DFT results

SiC (space group P63/mmc)
functional: r²SCAN
remark: doubtful: it includes the strain energy of another functional's geometry
total-energy difference E − E_P63mc: 888.8 meV atom⁻¹

ZnS (zinc sulfide) (space group P6_3/mmc, no. 194)
functional: LDA
remark: doubtful: it includes the strain energy of another functional's geometry
total-energy difference E − E_P63mc: 305.4 meV atom⁻¹